{"compound": "Co₂Ge", "space_group": "Pnma, orthorhombic", "system": "(001) slab", "method": "r2SCAN", "work function [eV]": 4.6}
{"compound": "TiNaKO₃", "space_group": "C2/c, monoclinic", "method": "r²SCAN+rVV10", "density ρ [g/cm³]": 3.12, "formation energy ΔEcp relative to the most competing phases [meV/atom]": -14, "cohesive energy [eV per atom]": 5.30}
{"compound": "OsP₄", "space_group": "P2₁/c, monoclinic", "method": "r2SCAN", "formation energy from the elements [eV per atom]": -0.5}
{"compound": "AlIrSr₂", "space_group": "R3m, rhombohedral", "method": "optB86b-vdW", "cell volume per atom [Å3/atom]": 32}
{"compound": "sulvanite NbCu₃Se₄", "space_group": "P4̄3m, cubic", "system": "(110) slab", "method": "r2SCAN", "surface energy γ [J/m²]": 0.6}
{"compound": "In2SeS", "space_group": "P3m1", "method": "vdW-DF-cx", "calculated band-gap energy [eV]": 0.4}
{"compound": "Zn₅Au₅Sr₂", "space_group": "Cmmm, orthorhombic", "system": "(111) slab", "method": "r2SCAN", "surface energy γ [J/m²]": 0.8}
{"compound": "PrSbTe", "space_group": "P4/nmm", "system": "wavelength: 633, thickness: 10", "method": "r²SCAN, for the best-conducting or the mean polarisation", "remark": "above a zero of ε1 at 1.98 eV that is too damped to count", "lowest plasmon energy ħω_p (highest-conductivity or averaged polarization) [eV]": 15.21}
{"compound": "GaK₃P₂", "space_group": "Ibam, orthorhombic", "method": "HSE06", "cell volume per atom [Å3/atom]": 29}
{"compound": "Sc₂GeS", "space_group": "R3̄m, rhombohedral", "method": "r²SCAN, from the Fermi surface", "average plasma frequency [eV]": 2.92}
{"compound": "IrGa2", "space_group": "Fddd", "method": "r²SCAN+rVV10", "calculated band-gap energy [eV]": 0.0}
{"compound": "NbCo₃Li₂O₈", "space_group": "P6₃mc, hexagonal", "system": "(202̄1) slab, non-spin-polarized", "method": "r²SCAN+U", "remark": "may be polar", "surface energy γ [J/m²]": 1.5}